First-principles data

We ran PET-OMat-S+D3(BJ) (machine-learned potential) on rhombohedral NaAg2ScCl6 (space group R-3) and found that its mean atomic volume is 23 A^3/atom.

When tetragonal KYF4 (space group P4/mmm) is calculated with PET-MAD-S 1.6 (machine-learned potential), the K0 is 71 GPa.

We ran PBEsol on hexagonal Cu3Rh (space group P63/mmc) and found that its electrical resistivity at 300 K is 17 μΩ cm.

When hexagonal Zr3Cu3SiGe2 (space group P-62m) is calculated with PBEsol, the elastic stiffness constant C33 is 238.7 GPa, the elastic stiffness constant C44 is 120.5 GPa, the Poisson's ratio (Voigt–Reuss–Hill average) is 0.262, the polycrystalline longitudinal sound velocity is 5.867 km s⁻¹, the transverse elastic wave velocity in the polycrystal is 3.330 km s⁻¹ and the Debye temperature from elastic constants is 441.0 K.